InGa₃Al₂P₆ [No. 115]; DFT (PBEsol); volume 21.0 Å³ per atom